First-principles data

monoclinic BaIn2Sn4 [Cc] | GGA-PBE | E_form: -0.2 eV per atom